Simulation summary

Formula	Symmetry	Case	Functional	Remark	Result
amorphous In-Zn oxide (In:Zn = 1:3)	-	O atom (bonded to 2 In and 2 Zn; 3.09 Å from the defect) at interstitial H (charge +1; as a hydroxyl; nearest metals Zn at 2.4 Å, In at 2.5 Å, Zn at 2.5 Å, In at 2.6 Å and Zn at 3.0 Å)	HSE06 on r2SCAN geometries	such values missed their lab check; a learned potential made the glass	quadrupole coupling C_Q of ¹⁷O 2.74 MHz
Σ75 (7-51)[11-2] symmetric tilt grain boundary in rock-salt HfN	-	-	PBEsol+SOC + Landauer transport	the same calculation in r2SCAN missed its lab check on pure metals' clean boundaries	specific resistance 1.23 fΩ m²; mean electron reflection probability 58.0 %; Landauer conductance per area 0.4728 ×10¹⁵ S/m²
rock-salt PbSe	Fm-3m	Si incorporated on the Pb sublattice (Si_Pb)	HSE06	-	distance from the Si atom to its nearest neighbour, Se (charge +2) 2.28 Å; displacement of the Si atom from the lattice site (charge +2) 0.83 Å; distance from the Si atom to its nearest neighbour, Se (charge 0) 2.49 Å; displacement of the Si atom from the lattice site (charge 0) 0.38 Å
hydroxyl-covered monoclinic ZrO2(001) with a bridging OH density of 7.5 × 10¹⁴ cm⁻²	-	N atom (in C9H24N3Zr; bonded to 2 C and Zr; one of 2 alike) of the adsorbed product of the step O-H* + Zr(NEtMe)4 → O-Zr(NEtMe)3* + HNEtMe, surface coverage 0.93 nm⁻²	PBEsol ΔSCF on r2SCAN+rVV10 geometries	not checked against measurements; the product may have lower forms	core-level N 1s binding-energy shift (relative to N bonded to 2 C and Zr in gaseous Zr(NEtMe)4) -0.38 eV
Rh(111) with no preadsorbed species	-	band of the Ti-Cl stretch of Cl bonded to Ti (one mode per cell) at the reacting site after the step TiCl4 → TiCl3* + Cl*, 1.0 nm² surface cell	PBEsol	such values missed their lab check in r2SCAN+rVV10; the product may have lower forms	harmonic wavenumber 437 cm-1
a-InGaZnO (In:Ga:Zn = 5:1:6)	-	O atom (bonded to 2 In and 2 Zn at 1.99 to 2.31 Å), pristine structure from quench run 6	HSE06 on r2SCAN geometries	such values missed their lab check; a learned potential made the glass	quadrupole coupling C_Q of ¹⁷O 6.15 MHz
amorphous La2Si2O7	-	one N2 molecule, at one cell's lowest site, centred 2.28 Å from the nearest atom of the undisturbed glass, closest contact N to O 2.63 Å	PBE0-D3(BJ) on r2SCAN+rVV10 geometries	not checked against measurements; a learned potential made the glass; bonds of the glass change	solution energy (from the free gas, negative if bound) 0.43 eV
amorphous gallium-zinc oxide (1:1 Ga:Zn)	-	O atom (of a hydroxyl; neighbours Ga at 1.98 Å (which has 5 O), Zn at 2.08 Å (5 O), Zn at 2.25 Å (5 O); H at 0.983 Å; 0.98 Å from the defect) at interstitial H (charge +1; as a hydroxyl; nearest metals Zn at 2.5 Å, Ga at 2.5 Å, Zn at 2.5 Å, Zn at 2.6 Å and Ga at 2.8 Å), smeared by 1 eV, energy axis anchored to the peak position measured for ZnO	r2SCAN with a full core hole	such values missed their lab check; a learned potential made the glass; includes a lasting rearrangement of the glass	onset of the O K-edge absorption (where the cross-section reaches 0.25 Mb) 533.78 eV; centroid of the O K-edge absorption (over 528 to 548 eV) 539.51 eV; peak energy of the O K-edge absorption (1st of 2 peaks) 535.5 eV; peak energy of the O K-edge absorption (2nd of 2 peaks) 538.7 eV